First-principles data

[DFT (PBEsol)] LaRh2Si2 (I4/mmm), r2SCAN structure: ballistic-limit conductance per cross-sectional area, current crossing the (001) plane = 0.583 ×10¹⁵ S/m², ballistic-limit conductance per cross-sectional area, current crossing the (100) plane = 0.415 ×10¹⁵ S/m², ballistic-limit conductance per cross-sectional area, current crossing the (110) plane = 0.407 ×10¹⁵ S/m², ballistic-limit conductance per cross-sectional area, current crossing the (101) plane = 0.460 ×10¹⁵ S/m², ballistic-limit conductance per cross-sectional area, current crossing the (111) plane = 0.437 ×10¹⁵ S/m²
[r²SCAN-D4//ωB97X-D3(BJ)] gas-phase dissociative ionization e⁻ + Co(allyl)(CO)2 → Co(CO)2⁺ + allyl + 2 e⁻ (remark: not checked against measurements): minimum energy thermochemically required for the reaction at 0 K = 10.13 eV
[ωB97X-D3(BJ)] gaseous Zr(NEt2), name: (diethylamido)zirconium (remark: a ground state's spin is unsure): R_Zr–N = 1.973 Å
[r²SCAN with semicore states] amorphous In-Ga-Zn oxide (In:Ga:Zn = 1:3:6), O atom (bonded to 1 Ga and 2 Zn at 1.88 to 1.96 Å), defect-free, quenched sample 3 (remark: such values missed their lab check; a learned potential made the glass): nuclear quadrupole coupling constant C_Q of ¹⁷O = 2.29 MHz